Calculated properties

formula, symmetry, system, method, result
Mg5Au6Ga, C2/m, -, r²SCAN, lattice constant a 7.926 Å; lattice constant b 13.91 Å; lattice constant c 4.628 Å
Bi2Se3O10, C2/c, "point defect Ga_Se (4-fold site), 1-in-6 replacement", PBEsol, lattice constant a 14.59 Å; lattice constant b 8.038 Å; lattice constant c 7.714 Å; mean distance from the doped site to its 4 nearest neighbours 1.856 Å; change in volume per atom -1.929 %
Rb2MgCdF6, Fm-3m, "Zn substituting for Cd, 1 in 4", HSE06, lattice constant a 8.439 Å; mean distance from the doped site to its 6 nearest neighbours 2.103 Å; change in volume per atom -2.233 %
Ca4O3F2, C2/m, -, HSE06, lattice constant a 11.40 Å; lattice constant b 3.375 Å; lattice constant c 8.607 Å; density 2.958 g/cm³; mean distance to the nearest neighbour 2.318 Å; β of the conventional cell 123.4 °